Simulation summary

With r²SCAN+rVV10//rev-vdW-DF2, we obtain for SiH3N(CH3)2/Mo3Si(110) (Si-terminated, Si precoverage 8.9 nm⁻²) (1.35 nm² cell) (remark: the same calculation in rev-vdW-DF2 missed its lab check on clean surfaces; it binds differently on the clean surface) a coverage-induced change in adsorption energy from the clean surface (positive if weaker) of 1.31 eV.
Calculations on one Ir atom replacing one Si atom 1.4 Å under the Si-terminated (111) face of NiSi2 with rev-vdW-DF2 (remark: this method missed its lab check on pure metals) yield a ΔE_sub (Ir from Ir(s), Si to Si(s)) of 0.19 eV and a solute segregation energy (zero at the corresponding site 4.6 Å deep, negative where this site is more stable) of 0.28 eV.
Calculations on a vacancy–lanthanum defect pair (Va_O–La_Zr) in monoclinic zirconium dioxide [P2_1/c] (charge 0, spin 1/2, on the O site with 3 Zr at a mean 2.09 Å, about C1 symmetry, nucleus: O with 4 Zr at 2.16 to 2.31 Å, 5.65 Å from the atom with the most spin) with r²SCAN on HSE06 geometries yield a ¹⁷O NQCC of -0.92 MHz and an atomic spin population (Voronoi partitioning) of 0.015 electrons.
Calculations on Ir(hfac)(CO)2 adsorbed on Ir(111) precovered with 7.4 Si per nm² (1.61 nm² cell, hfac: hexafluoroacetylacetonate) with rev-vdW-DF2 (remark: the surface itself rearranges) yield a shortest Ir-Si distance (adsorbate Ir, surface Si) of 2.34 Å, a shortest C-Si distance (adsorbate C, surface Si) of 1.93 Å, a shortest O-Si distance (adsorbate O, surface Si) of 1.64 Å, a longest intra-adsorbate Ir-C bond length of 2.14 Å, a longest intra-adsorbate C-O bond length of 1.44 Å and an Ir–O bond length in the adsorbate of 1.99 Å.
With PBE0-D3(BJ)//ωB97X-D3(BJ), we obtain for the gas-phase dissociation YCl2(NHtBu) → YCl(NHtBu) + Cl (remark: not checked against measurements) a dissociation energy at 0 K of 5.32 eV.
Calculations on an In atom (bonded to 6 O; 3.74 Å from the defect) at an O vacancy (charge +2; the missing O was bonded to 2 In and 1 Ga; nearest metals Ga at 2.1 Å, In at 2.2 Å, In at 2.3 Å, In at 3.1 Å and Zn at 3.4 Å) in amorphous In-Ga-Zn oxide (In:Ga:Zn = 3:1:1) with r2SCAN (remark: not checked against measurements; a learned potential made the glass; without the cell's charged background, about 0.2 eV higher per unit of positive charge; with the core hole its sign may differ) yield an initial-state In 1s core-level binding energy shift relative to the In average in the defect-free film of 0.09 eV and an initial-state contribution to the In 1s binding energy shift, referenced to the same atom with no defect present of -0.09 eV.
With r²SCAN on r²SCAN+rVV10 geometries, we obtain for a C atom (in C6H14NSi; bonded to H, N and 2 C; one of 2 alike) of reacted SiH3(NiPr2) (split into C6H14NSi (on N and Si), H (on Si) and 2 × H (on N)) on bare β-Si3N4(0001) (coverage 0.67 per nm²) (remark: the surface is metastable, as it has a lower form; other products may be lower) a ground-state Bader charge of C of 0.41 e, a net Bader charge of the core-ionized carbon atom, core-hole charge included of -0.70 e, a screening electrons gained by the adsorbate with the core hole (Bader count, which overstates charge transfer) of 0.19 and a full span of initial-state C 1s XPS shifts within the set of like atoms (highest − lowest) of 0.17 eV.
With PBEsol on r²SCAN geometries, we obtain for substitutional Hf on the Ni site in amorphous Ni50Ta50 (mean over sites) (remark: not checked against measurements; a learned potential made the glass; only 2 sites gave a value) an E_f of the substitutional defect relative to bulk Hf and bulk Ni of 1.10 eV.
With rev-vdW-DF2, we obtain for SiH3 on Ni-terminated δ-Ni2Si(100) (b < a < c setting) with 7.6 CH3 nm⁻² preadsorbed (1.05 nm² cell) (remark: the search may have missed a lower arrangement of the layer) a net Bader charge of the adsorbate of 0.20 e, a change in surface work function after adsorption of 0.08 eV and a wavenumber of the stiffest harmonic adsorbate mode of 2104 cm^-1.
With r²SCAN with HSE06 band edges, we obtain for Ca on B's site in Al7BN8 [Cm] (an ordered alloy) (remark: a further charge may be stable; this method missed its lab check) a maximum stable charge state of 0.00 e and a lower end of the stable charge-state range of -1 e.
With r2SCAN, we obtain for an excess nitrogen atom in a-Ta4N (in one cell, at the most stable site, with nearby atoms Ta 2.08, Ta 2.09, Ta 2.11, Ta 2.14, Ta 2.15 Å away, without zero-point energy) (remark: not checked against measurements; a learned potential made the glass) a solution energy per atom at the most stable site relative to N2 gas of -2.92 eV.
With r²SCAN+rVV10, we obtain for the reaction N-Ti(C5H5)(NMe2)2* + NH3 → N-Ti(C5H5)(NH2)(NMe2)* + HNMe2 (co-reactant's ligand exchange; following N-H* + TiCp(NMe2)3 → N-Ti(C5H5)(NMe2)2* + HNMe2; the grafted Ti is bonded to one N of the surface) on TiN(111), with a full layer of NH in the places of the next N (0.93 nm² cell) a d(H–N) at the TS (bond formed) of 1.30 Å, a d(Ti–N) at the TS (bond formed) of 2.18 Å, a transition-state interatomic distance of the N–H bond broken in the reaction of 1.25 Å, a transition-state interatomic distance of the Ti–N bond broken in the reaction of 2.25 Å and a lower bound on the imaginary frequency of the transition state of 1174 cm^-1.
Calculations on wurtzite GaN with Lu on 33.3% of the cation sites ((0001) film at +1% biaxial strain, one quasi-random Ga32Lu16N48 cell, uniform polarization reversal through the layered hexagonal structure) with HSE06 on r²SCAN+rVV10 geometries (remark: not checked against measurements) yield a switching barrier E_b of 312.5 meV per formula unit.
Calculations on the C recoil in silicon carbide (SiC) [P6_3mc] (4H polytype, on one of the polytype's inequivalent sites, bonded to 4 Si, 192-atom cell at 0 K, kicked along [0.01 0.04 -0.05 1], 69° from pointing at a bonded neighbour, on a line that passes 0.1 Å from the Si atom 3.1 Å ahead, one trajectory after a recoil of 67.5 eV) with r²SCAN molecular dynamics yield a t(E_pot,max) of 51.4 fs, a displacement of the primary knock-on atom from its lattice site at maximum potential energy of 1.75 Å, a minimum C–C distance reached in the cell of 1.26 Å, a C–Si distance of closest approach in the simulation cell of 0.98 Å and a minimum Si–Si distance reached in the cell of 1.91 Å.
With r²SCAN+rVV10, we obtain for a shorted MIM structure with TiC(001) plates and a (001)-oriented P4mm PbZr0.5Ti0.5O3 insulator (16 cation planes thick, ending in (Zr,Ti)O2 below and PbO above, ordered alloy, rock-salt TiC strained to fit the film, abrupt single-domain model, polarized away from the top interface, planes counted from the interface that the polarization points away from) (remark: not checked against measurements; the electrode is strained by up to 7.7%) a DOS(E_F) of cation plane 13 of 0.00082 per eV per cation, a DOS(E_F) of cation plane 14 of 0.0077 per eV per cation, a DOS(E_F) of cation plane 15 of 0.0086 per eV per cation and a DOS(E_F) of cation plane 16 of 0.14 per eV per cation.
With r²SCAN+rVV10 on rescaled rev-vdW-DF2 geometries, we obtain for one B atom replacing one Al atom 2.9 Å under the Al-terminated (100) face of NiAl (remark: the same calculation in rev-vdW-DF2 missed its lab check on pure metals; the clean slab may be magnetic) an E_subst for B replacing Al, with μ(B) = E(BH3, gas) − (3/2)E(H2, gas) and μ(Al) = E(solid Al) per atom of 1.27 eV.
With r2SCAN, we obtain for a germanium vacancy (V_Ge) near the interface of SiO2 with (001)-oriented Si0.5Ge0.5 biaxially strained to match silicon (6.4 Å into the Si0.5Ge0.5 from interface 1, at a site bonded to 2 Ge + 2 Si) (remark: one site in one model; a nearby site is lower; a lower state of another sort isn't counted; the same calculation in HSE06 missed its lab check) an effective correlation energy U (negative for negative-U behavior), charge state 0 of 0.42 eV, an effective correlation energy U (negative for negative-U behavior), charge state -1 of 0.35 eV and an effective correlation energy U (negative for negative-U behavior), charge state -2 of 0.42 eV.
Calculations on a regular Hf–O bond near the interface of orthorhombic-phase Hf0.5Zr0.5O2(100) on amorphous SiO2 (0.2 Å into the orthorhombic Hf0.5Zr0.5O2 from interface 1, total charge 0, reaction: among the atoms of Hf-O + HF, a step that breaks Zr-O, Hf-O, Hf-O, Hf-O, Si-O and F-H and forms Zr-O, Hf-O, Hf-O, Si-F and O-H) with r²SCAN+rVV10 (remark: one path at one site in one model; a more direct path may be much lower; an end point may not be fully relaxed; the path dips below its end; not checked against measurements) yield an E_TS − E_FS of 1.50 eV.
Calculations on a free-standing (112) film of 8 cation layers cut from tetragonal (P42/nmc) Hf0.5Zr0.5O2 (indexed on a 3.6 × 3.6 × 5.2 Å cell, Hf and Zr in alternate planes, with 1 NH3 taken up on each face per 37 Å² cell) with PBEsol on r²SCAN+rVV10 geometries (remark: not checked against measurements; it may have no barrier to the lower form; rough, as the bare film leaves this phase; only metastable) yield an integral adsorption energy per NH3, starting from the uncovered film (negative for exothermic uptake) of -1.111 eV.
With r2SCAN, we obtain for a vacancy–silicon defect pair (Va_N–Si_Al) in wurtzite aluminum nitride [P6_3mc] (net spin 0 μB at charge +2 and 1 μB at charge +1) (remark: the pair isn't bound at some charges) a total mass-weighted distortion ΔQ (+2/+1) of 1.97 amu^½ Å and a ΔR_max between charge states +2 and +1 of 0.21 Å.
Calculations on an O vacancy near the Al2O3/As-terminated In0.5Ga0.5As(001) interface (1.8 Å into the amorphous Al2O3 from interface 1, the upper As-terminated (001) face of In0.5Ga0.5As against Al2O3) with HISS (remark: one site in one model; one charge is only metastable; the carrier is trapped on other atoms nearby; the same calculation in HSE06 missed its lab check) yield a thermodynamic charge transition level ε(+1/0) referenced to the In0.5Ga0.5As valence band maximum of -0.17 eV.
Calculations on Co on La's site in hexagonal La2O3 [P-3m1] (with the pure elements as reservoirs) with rev-vdW-DF2 with HSE06 band edges (remark: not checked against measurements) yield a defect formation enthalpy with the Fermi energy at midgap of 7.32 eV and a most stable charge state with the Fermi level at midgap of -1 e.
Calculations on a C atom (in C12H29N3Ta; bonded to 2 H, N and C; one of 4 alike) of the adsorbed product of the step O-H* + Ta(NtBu)(NEt2)3 → O-Ta(NtBu)(NEt2)2* + HNEt2 on hydroxylated alpha-phase Al2O3 (0001) with 15.3 × 10¹⁴ bridging OH groups per cm² (coverage 0.73 per nm²) with r²SCAN ΔSCF on r²SCAN+rVV10 geometries (remark: not checked against measurements; the product may have lower forms) yield a core-level C 1s binding-energy shift (relative to C bonded to 2 H, N and C in gaseous Ta(NtBu)(NEt2)3, a mean over 6 such atoms) of -1.57 eV, an initial-state part of the C 1s shift (relative to C bonded to 2 H, N and C in gaseous Ta(NtBu)(NEt2)3, a mean over 6 such atoms) of -0.82 eV and a final-state (screening) part of the C 1s shift (relative to C bonded to 2 H, N and C in gaseous Ta(NtBu)(NEt2)3, a mean over 6 such atoms) of -0.75 eV.
With HSE06 on r²SCAN geometries, we obtain for an O atom (bonded to 2 In, 1 Ga and 1 Zn; 2.57 Å from the defect) at an O vacancy holding one H (charge -1; as H on metal; the missing O was bonded to 1 In, 1 Ga and 1 Zn; nearest metals Ga at 1.6 Å, In at 1.9 Å, Zn at 1.9 Å, Ga at 3.2 Å and In at 3.5 Å) in amorphous InGaZnO4 (cooled at 3 K/ps) (remark: such values missed their lab check; a learned potential made the glass; metals trap two of the electrons, and in HSE06 such forms are almost never as stable as charge +1; includes a lasting rearrangement of the glass) a nuclear quadrupole coupling constant C_Q of ¹⁷O of 6.31 MHz.
Calculations on an O atom (bonded to 2 In and 2 Ga; 2.91 Å from the defect) at an O vacancy (charge 0; the missing O was bonded to 3 Ga; nearest metals Ga at 1.5 Å, Ga at 1.5 Å, Ga at 2.4 Å, Ga at 3.0 Å and Ga at 3.0 Å) in amorphous In-Ga mixed oxide with a molar In-to-Ga ratio of 1:2 with r2SCAN (remark: such values missed their lab check; a learned potential made the glass) yield a nuclear quadrupole coupling constant C_Q of ¹⁷O of 3.55 MHz and a quadrupolar asymmetry of 0.78.
With r²SCAN+rVV10, we obtain for the reaction CH3* + H* → CH4(g) (recombinative desorption) at two bonded surface atoms (Ga-CH3 and N-H) on otherwise clean GaN(10-10), with one Si atom in the nearest like top site that isn't bonded to the site (1.32 nm² cell) a Bader charge of the reacting Ga atom at the transition state of 1.65 e, a Bader charge of the reacting N atom at the transition state of -1.62 e, a Bader charge of the reacting H atom at the transition state of 0.35 e and a Bader charge of the reacting C atom at the transition state of -0.47 e.
With PBEsol, we obtain for the band of the symmetric C-H stretch of CH3 bonded to Si (3 modes per cell) at the reacting site after the step O-H* + SiMe3(NMe2) → O-SiMe3* + HNMe2 on α-cristobalite SiO2(101) surface with 4.9 single silanol groups per nm² (1.6 nm² cell) (remark: not checked against measurements; the product may have lower forms; rough, from few k-points) a total in-plane IR intensity per cell (both components added) of 9.8 km/mol.
With RPBE on r²SCAN geometries, we obtain for a lanthanum-on-tungsten substitution (La_W) in tungsten carbide (WC) [P-6m2] (rich limits set by the pure elements or spontaneous vacancies, ignoring other compounds) (remark: not checked against measurements; may not be converged with the cell's size) a defect formation energy of dissolved La, W-rich chemical potentials, bulk La reference of 6.82 eV and a defect formation energy of dissolved La, C-rich chemical potentials, bulk La reference of 6.42 eV.
Calculations on As on Ga's site in GaAl3P4 [P-43m] (an ordered alloy) with r²SCAN with HSE06 band edges (remark: such peaks were too low in GaN) yield an emission peak energy for radiative hole capture in charge state 0 of 1.12 eV.
With r²SCAN molecular dynamics, we obtain for one impact of a neutral 25 eV He atom on uncovered W(100) substrate (incident along the normal, on a line that passes 1.45 Å from W at the top and 1.35 Å from W 1.5 Å below the top, slab at 0 K, depths below the host's highest atom, negative above it) (remark: the total energy wasn't well conserved; one trajectory, not a mean) a lattice kinetic energy of the slab at time 0.4 fs of 0.00 eV, a lattice kinetic energy of the slab at time 2.2 fs of 0.00 eV, a lattice kinetic energy of the slab at time 4.1 fs of 0.00 eV, a lattice kinetic energy of the slab at time 6 fs of 0.00 eV, a lattice kinetic energy of the slab at time 8 fs of 0.00 eV and a lattice kinetic energy of the slab at time 10 fs of 0.02 eV.
Calculations on a Zr atom (in C11H24N3Zr; bonded to 3 N and 2 C, and to 2 O of the surface) of reacted ZrCp(NMe2)3 (turned into C11H24N3Zr (with H from the slab, on Hf and O)) on monoclinic HfO2(001) hydroxylated to 7.6 bridged OH groups/nm² (coverage 0.95 per nm²) with r²SCAN+rVV10 (remark: other products may be lower) yield a shortest Zr–N bond of 2.07 Å, a largest bond length d(Zr–N) of 2.49 Å, a shortest Zr–C bond of 2.50 Å, a largest bond length d(Zr–C) of 2.63 Å, a d_min(Zr_ads–O_surf) of 2.11 Å and a d_max(Zr–O_surf) of 2.15 Å.
With r²SCAN+rVV10, we obtain for an N atom (in NH; bonded to H, and to 3 Al of the surface) of the adsorbed product of the step NH2* → NH* + H* (earlier: NH2 is adsorbed alone) on adsorbate-free Al (111) facet (coverage 0.91 per nm²) (remark: the product may have lower forms) a d(N–H) of 1.02 Å, a d(N–Al_surf) of 1.93 Å and a height along the surface normal, measured from the adsorbate-free slab's topmost heavy atom of 0.9 Å.